Computed values

formula, symmetry, system, experimental value, method, remark, K_0 [GPa]
InB2AsSb2, I-4m2, -, -, PET-MAD-S 1.6 (machine-learned potential), -, 50
face-centered cubic Pd, -, -, "bulk modulus 193.1 GPa (fcc, 298 K, derived from single-crystal elastic constants)", GGA-PBE, -, 173
Ge2Sc2Te5, Cm, -, -, MACE-MPA-0 (machine-learned potential), -, 30
L12 Pt3Ge, -, -, -, GGA-PBEsol, -, 240
CsCl-type RuSi, Pm-3m, -, -, LDA, -, 288
BiSe, P2_1/c, -, -, PBE+D3(BJ), -, 32
Ba2SbNbO6, P4/mmm, -, -, MACE-MPA-0 (machine-learned potential), -, 105
Cd2HgS2Se, P3m1, -, -, PET-MAD-S 1.6 (machine-learned potential), -, 54
LuY, R-3m, -, -, SevenNet-l3i5 (machine-learned potential), -, 42
FeCoB2, Pmn2_1, -, -, PET-OMat-S (machine-learned potential), -, 275
SnSiO3, Pm-3m, -, -, MACE-MPA-0 (machine-learned potential), -, 185
Pb3SeTe2, P-6m2, on the lattice of Ca3SeTe2, -, GGA-PBEsol, -, 65
LaSi2TaO8, I-4m2, -, -, MACE-MPA-0 (machine-learned potential), -, 179
InGaAlN3, Cmc2_1, -, -, MACE-MPA-0 (machine-learned potential), -, 150
Sr2ScMnO5F, Pmmm, -, -, MACE-MPA-0 (machine-learned potential), not the ground state, 122
zinc blende MgS, -, -, MgS (Fm-3m): bulk modulus 78.9 GPa, r²SCAN, -, 60
2H-SiC, -, started as wurtzite, SiC (phase not stated): bulk modulus 213 GPa (ceramic of density 3.12 g/cm3), Vashishta (force field), -, 236
Nb5P6, P63/mcm, -, -, SevenNet-l3i5 (machine-learned potential), -, 107
Au4AgPdSn6, P3m1, -, -, PET-OMat-S (machine-learned potential), -, 69
Cd2SSe, P3m1, on the lattice of Hg2SSe, -, MACE-MPA-0 (machine-learned potential), -, 38
zinc blende TaC, -, -, TaC (Fm-3m): bulk modulus 330 GPa, r2SCAN+D3(BJ)-ATM, -, 240
Mg3ZnSe4, P-43m, on the lattice of ZnCd3Se4, -, GGA-PBE, -, 34
AlN, F-43m, -, "AlN (wurtzite, P63mc): bulk modulus 202 GPa", PET-MAD-S 1.6 (machine-learned potential), -, 192
MgCo2O3, P3m1, -, -, rigid-ion Morse (force field), -, 117